Co(0001) (clean surface), surface Co atom (bonded to 9 Co, and to O of the adsorbate; 0.1 Å above the adsorbate-free surface's top heavy atom; one of 3 alike) beside reacted N2O (split into N2 (on Co) and O (on Co)), adsorption density 1.19 nm⁻² by PBEsol ΔSCF on r²SCAN+rVV10 geometries (remark: other products may be lower; about the mean of a spin-split line) => binding energy offset of the cobalt 2p3/2 photoemission peak from the substrate's own peak -0.01 eV
polar Pca2₁ phase of HfO2 with 3.12 cat.% Sc and 3.12 cat.% Nb, σ = 0, Hf30ScNbO64 SQS (one configuration), monodomain, direction 1 = longest axis, direction 3 = +P defined from the fluorite structure by DFT (PBEsol) (remark: not checked against measurements) => piezoelectric stress coefficient e33 -1.32 C/m², piezoelectric stress coefficient e31 -1.64 C/m², piezoelectric stress coefficient e32 -1.44 C/m², piezoelectric stress coefficient e15 -0.25 C/m², piezoelectric stress coefficient e24 0.70 C/m²